DFT results

- bare anatase TiO2(101), surface Ti atom (bonded to 5 O, and to Cl of the adsorbate; 0.8 Å below the adsorbate-free surface's top heavy atom; one of 2 alike) beside intact adsorbed MoOCl4, coverage 0.86 per nm²: HSE06 ΔSCF on r2SCAN+rVV10 geometries (remark: its lab check passed, but had no case like this; partly dissociated, with a bond stretched by over 18%; its calibration, in a metal, may not carry over; at best metastable, as a reacted form is lower; less sure for a transition metal in a compound) Ti 2p3/2 binding energy (referenced to the vacuum level of the adsorbate-free surface, calibrated to one measured line) 463.55 eV
- metal-insulator-metal stack of monoclinic (010) HfO$_{2}$ with (001) TiN electrodes and an additional oxygen dose of 7.5 × 10¹⁴ atoms/cm², Ti atom (bonded to 5 N at 2.08 to 2.17 Å and 1 O at 2.09 Å; bonded to the added O; 4.4 Å into the electrode from the electrode's other outer plane) at interstitial O (2.4 Å into the electrode from the electrode's outer plane) in a stack: r2SCAN ΔSCF (remark: atoms' shifts narrowly missed their lab check; one small model of the interface; includes a wider rearrangement of the stack) Fermi-level-referenced Ti 2p3/2 binding energy (calibrated with one measured line) 455.13 eV, Ti 2p BE shift vs. the mean BE inside the defect-free electrode -0.01 eV